Calculated properties

At the r²SCAN level, TaNi₂ (Cmmm) shows a formation enthalpy of -0.1 eV per atom.